r²SCAN run on aluminum nitride (space group P63mc), ordered alloy formed by replacing 1 out of every 8 Al atoms with Y, wurtzite-type, uncharged Al7YN8 cell in space group P3m1, [0001] tensile loading with all other stresses relaxed to zero finished: interatomic distance of the most elongated Al-N neighbor pair at 12.5% strain in tension = 2.317 Å, interatomic distance of the most elongated Al-N neighbor pair at 13.8% strain in tension = 2.438 Å, interatomic distance of the most elongated Al-N neighbor pair at 15% strain in tension = 3.864 Å